Simulation summary

Crystal & Symmetry & Case & Theory & Remark & Result & experiment \\
\hline
ordered Zr2As0.75P0.25 & I4mm & - & r2SCAN & - & E_f -1.0 eV/atom & - \\
RhYSe & F-43m & - & HSE06 & - & calculated band gap Eg 0.0 eV & - \\
Pb2ZnCdAs4 & I-4 & - & PBEsol & - & density of states within about 0.2 eV of the Fermi energy 0.081 states/eV per atom; Voigt–Reuss–Hill shear modulus 21.96 GPa; Young's modulus E in the Hill approximation 57.75 GPa; C11 69.31 GPa; C12 43.12 GPa; C13 42.57 GPa & - \\
Si5C & P3m1 & - & vdW-DF2 & - & V/N 18 Å^3/atom & - \\
Ni4Au & R-3m & at 4 GPa & r2SCAN & - & relative volume change -1.995 % & - \\
CsAuF6 & R-3m & - & optPBE-vdW & - & V/N 19 Å^3/atom & - \\
PbCd4S5 & I4/mmm & - & PET-MAD-S 1.6 (machine-learned potential) & without LO-TO splitting & highest phonon wavenumber at q = 0 (without LO–TO splitting) 286 cm⁻¹ & - \\
CrV3 & Immm & - & LDA & - & density of states within about 0.2 eV of the Fermi energy 1.244 states/eV per atom; average band velocity magnitude at EF 3.261 10⁵ m/s & - \\
IrNaTe2 & P63/mmc & +0.75% isotropic strain within the (0001) plane & PET-OMat-S (machine-learned potential) & - & V/N 27 Å^3/atom & - \\
MgZnTe2 & P-4m2 & -1.2% uniaxial strain along [001] & DD-r²SCANH & - & calculated band gap Eg 2.8 eV & - \\
GeCu2O4 & Fddd & - & r2SCAN & - & calculated lowest direct band-gap energy E_dir 1.585 eV & - \\
Au2Cs6I3Br & C2 & - & PBEsol & - & Voigt–Reuss–Hill shear modulus 4.64 GPa; Young's modulus E in the Hill approximation 12.07 GPa; highest zone-center phonon frequency of the computed cell 79.02 cm⁻¹; ΔE_mix vs. Immm Cs3AuI2 and Immm Cs3AuBr2 2.182 meV/atom; isotropic Poisson ratio (VRH) 0.300; isotropic aggregate VP 1.899 km s⁻¹ & - \\
Cd2SrO3 & Immm & - & MACE-MPA-0 (machine-learned potential) & without LO-TO splitting & highest phonon wavenumber at q = 0 (without LO–TO splitting) 489 cm⁻¹ & - \\
In2Mg3O6 & R3m & - & HSE06 & - & calculated lowest direct band-gap energy E_dir 3.089 eV & - \\
InSc2Y2N5 & Immm & - & RS-DDH & - & calculated lowest direct band-gap energy E_dir 1.580 eV & - \\
MgTlAsCl6 & P312 & - & r2SCAN & - & minimum optical phonon frequency ω_min at the Γ point (imaginary modes negative) 41.01 cm⁻¹ & - \\
TlLiS & P3m1 & - & r2SCAN & without LO-TO splitting & highest phonon wavenumber at q = 0 (without LO–TO splitting) 373 cm⁻¹ & - \\
PdLaO4 & P-1 & - & PBEsol & - & V/N 14 Å^3/atom & - \\
YCdCu & I4mm & on the lattice of YAgCu & r2SCAN & - & density of states within about 0.2 eV of the Fermi energy 0.512 states/eV per atom; average band velocity magnitude at EF 4.440 10⁵ m/s; unscreened plasma energy averaged over polarisation directions 4.212 eV; Drude ħω_p (ab-plane component) 4.290 eV; Drude plasma energy ħω_p along the c axis 4.051 eV; directionally averaged resistivity–mean free path product 15.53 10⁻¹⁶ Ω m² & - \\
CoMo2Ti & Imm2 & - & r2SCAN & - & V/N 15 Å^3/atom & - \\
RuCoSrGe2 & I-4m2 & - & MACE-MPA-0 (machine-learned potential) & without LO-TO splitting & highest phonon wavenumber at q = 0 (without LO–TO splitting) 257 cm⁻¹ & - \\
NbZr3CN3 & Pmm2 & - & AM05 & - & V/N 12 Å^3/atom & - \\
NaCl-type MgSe & - & - & PBEsol & - & direction-averaged optical dielectric constant 6.710; zero-frequency electronic refractive index (directional average) 2.590; optical anisotropy Δn (ne − no) 0.000 & electronic permittivity 5.95 (rock-salt), refractive index 2.44 (rock salt, at 589 nm) \\
Zn5Ni4Ir & P4/mmm & - & LAK & doubtful: it includes the strain energy of another functional's geometry & E_f -0.2 eV/atom & - \\
Rh5Mg & R32 & -1.2% isotropic strain within the (0001) plane & HSE06 & - & calculated band gap Eg 0.0 eV & - \\
HfPtNi2 & P4/mmm & on the lattice of HfPtPd2 & r2SCAN & - & minimum optical phonon frequency ω_min at the Γ point (imaginary modes negative) 78.66 cm⁻¹ & - \\
AuSi2P3 & Imm2 & - & r2SCAN & - & E_f -0.2 eV/atom & - \\
BiSnIn2Pd & P3m1 & - & SG4 & - & E_f -0.1 eV/atom & - \\
Ag3Cu5 & Cmmm & - & PBEsol & - & V/N 13 Å^3/atom & - \\
AlBN2 & Pm & +1.5% biaxial strain in the (100) plane & rev-vdW-DF2 & - & V/N 10 Å^3/atom & - \\
HfTi2Ag3 & P4/mmm & - & PET-OMat-S (machine-learned potential) & - & minimum optical phonon frequency ω_min at the Γ point (imaginary modes negative) 64.64 cm⁻¹ & - \\
stannite-type SnZnCu2S4 & - & - & HISS & - & calculated band gap Eg 1.7 eV & - \\